We ran HSE06 with spin-orbit coupling on orthorhombic GeTe (germanium telluride) in Pnma and found that its excess of the least direct gap over the band gap by HSE06 with spin-orbit coupling is 0.29 eV and its narrowing of HSE06's band gap by spin-orbit coupling is 0.06 eV. When CdC4O4 in I4/mcm is calculated with HSE06 with spin-orbit coupling, the excess of the least direct gap over the band gap by HSE06 with spin-orbit coupling is 0.25 eV and the narrowing of HSE06's band gap by spin-orbit coupling is 0.00 eV. When cubic hafnium(IV) nitride is calculated with HSE06 with spin-orbit coupling, the excess of the least direct gap over the band gap by HSE06 with spin-orbit coupling is 0.00 eV and the narrowing of HSE06's band gap by spin-orbit coupling is 0.12 eV. We ran HSE06 with spin-orbit coupling on In2S5 in C2/m and found that its excess of the least direct gap over the band gap by HSE06 with spin-orbit coupling is 0.25 eV and its narrowing of HSE06's band gap by spin-orbit coupling is 0.00 eV. We ran HSE06 with spin-orbit coupling on kesterite CZTSe and found that its excess of the least direct gap over the band gap by HSE06 with spin-orbit coupling is 0.00 eV and its narrowing of HSE06's band gap by spin-orbit coupling is 0.08 eV. When triclinic BiHg2I2 in P-1 is calculated with HSE06 with spin-orbit coupling, the excess of the least direct gap over the band gap by HSE06 with spin-orbit coupling is 0.27 eV and the narrowing of HSE06's band gap by spin-orbit coupling is 0.35 eV. We ran HSE06 with spin-orbit coupling on trigonal RbAgGeF6 in P312 and found that its excess of the least direct gap over the band gap by HSE06 with spin-orbit coupling is 0.01 eV and its narrowing of HSE06's band gap by spin-orbit coupling is 0.12 eV. When tetragonal Ga2Se5 in I4/m is calculated with HSE06 with spin-orbit coupling, the excess of the least direct gap over the band gap by HSE06 with spin-orbit coupling is 0.05 eV and the narrowing of HSE06's band gap by spin-orbit coupling is 0.03 eV. When trigonal Li2GeF6 (lithium hexafluorogermanate) in P321 is calculated with HSE06 with spin-orbit coupling, the excess of the least direct gap over the band gap by HSE06 with spin-orbit coupling is 0.00 eV and the narrowing of HSE06's band gap by spin-orbit coupling is 0.00 eV. We ran HSE06 with spin-orbit coupling on monoclinic CaSc2Te4 in P2/m and found that its excess of the least direct gap over the band gap by HSE06 with spin-orbit coupling is 0.00 eV and its narrowing of HSE06's band gap by spin-orbit coupling is 0.31 eV. We ran HSE06 with spin-orbit coupling on orthorhombic AgInSeS in I2_12_12_1 and found that its excess of the least direct gap over the band gap by HSE06 with spin-orbit coupling is 0.00 eV and its narrowing of HSE06's band gap by spin-orbit coupling is 0.03 eV. We ran HSE06 with spin-orbit coupling on orthorhombic SnO (tin monoxide) in Pca2_1 and found that its excess of the least direct gap over the band gap by HSE06 with spin-orbit coupling is 0.51 eV and its narrowing of HSE06's band gap by spin-orbit coupling is 0.05 eV.